Computed values

r2SCAN+rVV10 run on Ir(111), with a quarter layer of O in fcc hollows (2×2), after adsorbing 7.9 Cl per nm², 1.02 nm² cell finished: mean Bader charge (added Cl bonded to 3 Ir, in an hcp hollow) = -0.25 e, mean Cl-Ir bond length (added Cl bonded to 3 Ir, in an hcp hollow) = 2.504 Å
r2SCAN+rVV10 run on a rearranged form of bare β-Ga2O3(010), after replacing 0.7 O per nm² by 2 Br each, 1.37 nm² cell (remark: a rebuilt layer, which a real surface needn't reach) finished: Bader charge state (average net charge) of newly added Br attached to 2 Ga = -0.49 e, mean bonded Br-Ga interatomic distance, added Br attached to 2 Ga = 2.509 Å
r2SCAN+rVV10 run on initially adsorbate-free anatase TiO2(101) with 5.2 × 10¹⁴ O atoms/cm² replaced, 2 F for each O, 1.16 nm² cell finished: Bader charge state (average net charge) of newly added F attached to 2 Ti = -0.70 e, mean bonded F-Ti interatomic distance, added F attached to 2 Ti = 1.980 Å
r2SCAN+rVV10 run on surface-hydroxylated m-HfO2(001) having 7.6 bridging hydroxyls (OH) per nm² and then taking up 1.9 HF/nm², 1.05 nm² cell finished: Bader charge state (average net charge) of newly added H attached to 1 O = 0.61 e, mean bonded H-O interatomic distance, added H attached to 1 O = 0.963 Å
r2SCAN+rVV10 run on initially bare β-Si3N4(10-10) after 1.5 substitutions per nm², each of 3 O for 2 N, 1.32 nm² cell (remark: a rebuilt layer, which a real surface needn't reach) finished: Bader charge state (average net charge) of newly added O attached to 2 Si = -1.66 e, mean bonded O-Si interatomic distance, added O attached to 2 Si = 1.661 Å
r2SCAN+rVV10 run on fluorinated α-Al2O3(0001), with 15.3 bridging F per nm², after adsorbing 0.7 HF per nm², 1.37 nm² cell finished: Bader charge state (average net charge) of newly added H attached to 1 F = 0.73 e, mean bonded H-F interatomic distance, added H attached to 1 F = 0.924 Å
r2SCAN+rVV10 run on initially clean amorphous InGaZnO4 with 3.4 adsorbed H atoms per nm², 1.16 nm² cell (remark: a rebuilt layer, which a real surface needn't reach; one patch of a glass that a learned potential made) finished: Bader charge state (average net charge) of newly added H attached to 1 O = 0.61 e, mean bonded H-O interatomic distance, added H attached to 1 O = 0.995 Å
r2SCAN+rVV10 run on clean Mo(110) surface after uptake of 7.2 Br atoms/nm², 0.84 nm² cell finished: Bader charge state (average net charge) of newly added Br attached to 3 Mo = -0.53 e, mean bonded Br-Mo interatomic distance, added Br attached to 3 Mo = 2.703 Å
r2SCAN+rVV10 run on GaN(10-10) (initially clean) + 1.0 HF(ads) per nm², 0.99 nm² cell finished: Bader charge state (average net charge) of newly added F attached to 1 Ga = -0.76 e, mean bonded F-Ga interatomic distance, added F attached to 1 Ga = 1.767 Å
r2SCAN+rVV10 run on initially bare Cu(110), after adsorbing 5.6 Br per nm², 0.72 nm² cell finished: Bader charge state (average net charge) of newly added Br attached to 2 Cu = -0.42 e, mean bonded Br-Cu interatomic distance, added Br attached to 2 Cu = 2.349 Å
r2SCAN+rVV10 run on restructured, hydroxylated h-La2O3(0001) surface bearing OH, after uptake of 0.8 HF molecules per nm², 1.20 nm² cell (remark: a rebuilt layer, which a real surface needn't reach) finished: Bader charge averaged over added fluorine atoms that each bind 4 La and sit over 0.6 Å below one or more of those = -0.83 e, average F-La bond length for added F bonded to 4 La (at least one of them more than 0.6 Å above the F) = 2.570 Å
r2SCAN+rVV10 run on hydroxylated (111) surface of bixbyite Y2O3 with 3.1 bridging OH groups per nm², following adsorption of 3.1 HF per nm², 1.94 nm² cell (remark: a rebuilt layer, which a real surface needn't reach) finished: Bader charge state (average net charge) of newly added H attached to 1 O = 0.57 e, mean bonded H-O interatomic distance, added H attached to 1 O = 0.964 Å